Calculated properties

1. Cu(111) under a methylated silica monolayer that faces it with 2 metal-bound oxygens and 2 hydroxyl groups per Si8O12 cell, a model of a low-k dielectric: r²SCAN+rVV10 (remark: not checked against measurements; an idealized interface) energy gained as the hydroxylated monolayer bonds to the metal and releases H2 (positive if favorable) 0.319 J/m²
2. Ir(111) under a methylated silica monolayer that faces it with 2 metal-bound oxygens and 2 hydroxyl groups per Si8O12 cell, a model of a low-k dielectric: DFT (r2SCAN) (remark: not checked against measurements; an idealized interface) energy gained as the hydroxylated monolayer bonds to the metal and releases H2 (positive if favorable) -0.038 J/m²